transition-state theory on RPBE with r2SCAN+rVV10's prefactor run on a single Ru adatom on Mo(110) with Zn in a quarter of its top layer (remark: not checked against measurements; the added element's arrangement is assumed; the prefactor is assumed, and may be tenfold off) finished: rate per path of exchange with a surface atom (25 °C) = 0.00072 s⁻¹, rate per path of exchange with a surface atom (100 °C) = 0.88 s⁻¹, rate per path of exchange with a surface atom (250 °C) = 3000 s⁻¹, rate per path of exchange with a surface atom (400 °C) = 270000 s⁻¹
transition-state theory on r2SCAN+rVV10 run on single Mo adatom on the Cu_0.75Au_0.25 top layer of Cu(100) (remark: not checked against measurements; the adatom is metastable, as it's lower once it enters or rearranges the surface; the added element's arrangement is assumed; the prefactor is assumed, and may be tenfold off) finished: rate per path of exchange with a surface atom (25 °C) = 130 s⁻¹, rate per path of exchange with a surface atom (100 °C) = 17000 s⁻¹, rate per path of exchange with a surface atom (250 °C) = 4.5e+06 s⁻¹, rate per path of exchange with a surface atom (400 °C) = 1e+08 s⁻¹
transition-state theory on r2SCAN+rVV10 with PBEsol's prefactor run on single Mo adatom on the Ta_0.75Co_0.25 top layer of Ta(110) (remark: not checked against measurements; the adatom is metastable, as it's lower once it enters or rearranges the surface; the slab's magnetism may be an artefact; the added element's arrangement is assumed; the prefactor is assumed, and may be tenfold off) finished: rate per path of exchange with a surface atom (25 °C) = 9.3e+06 s⁻¹, rate per path of exchange with a surface atom (100 °C) = 1.3e+08 s⁻¹, rate per path of exchange with a surface atom (250 °C) = 2.6e+09 s⁻¹, rate per path of exchange with a surface atom (400 °C) = 1.3e+10 s⁻¹
transition-state theory on PBEsol with r2SCAN+rVV10's prefactor run on a single W adatom on W(110) with Ge in a quarter of its top layer (remark: not checked against measurements; the added element's arrangement is assumed; the prefactor is assumed, and may be tenfold off) finished: rate per path of exchange with a surface atom (25 °C) = 4.2e+08 s⁻¹, rate per path of exchange with a surface atom (100 °C) = 2.4e+09 s⁻¹, rate per path of exchange with a surface atom (250 °C) = 1.7e+10 s⁻¹, rate per path of exchange with a surface atom (400 °C) = 5.1e+10 s⁻¹